AgZn2InO4 in I-42m, -3% uniaxial strain along [110] by BEEF-vdW => lowest zone-center optical phonon frequency (negative if imaginary) 53.73 1/cm
TaPd2 in I4/mmm by PBEsol (remark: without LO-TO splitting) => top zone-centre optical mode 218 1/cm
MgGa3 in I4/mmm by r²SCAN => electronic DOS in a window of about ±0.2 eV centered on the Fermi energy 0.332 states/eV per atom, mean Fermi speed 13.32 10⁵ m/s, orientationally averaged unscreened plasma frequency 9.717 eV, bare in-plane plasma frequency ωp,ab 9.691 eV, bare c-axis plasma frequency ωp,c 9.770 eV, orientationally averaged ρλ figure of merit 7.524 10⁻¹⁶ Ω m²
MgCdS2 in P4/mmm, on the lattice of MgCdSe2 by HSEsol => lowest zone-center optical phonon frequency (negative if imaginary) 52.66 1/cm
lutetium orthoniobate in P4/nbm by WC (remark: doubtful: it includes the strain energy of another functional's geometry) => formation energy from the elements -3.21 eV atom⁻¹
Mg2YSbO6 in R-3 by r²SCAN => mean atomic volume 12.5 Å3/atom
Rb3K3OTe2 in Fmm2 by r2SCAN+D3(BJ)-ATM => static dielectric constant 8.6
Cd2HgMgS4 in Pmm2 by r²SCAN => lowest zone-center optical phonon frequency (negative if imaginary) 29.62 1/cm
KYS2 in R-3m, +2% biaxial strain in the (11-20) plane, other dimensions held by r2SCAN+D3(BJ)-ATM (remark: without LO-TO splitting) => top zone-centre optical mode 269 1/cm
ZnInAl3 in Cm by HSE06 => bulk modulus 57 GPa
AgSc3As2Se2 in P-4m2 by HSE06 => electron band mass 1.20 m_e
AgCuAl2 in I-4m2 by r²SCAN => basal-plane ρλ 8.100 10⁻¹⁶ Ω m², ρλ product along [001] 9.601 10⁻¹⁶ Ω m²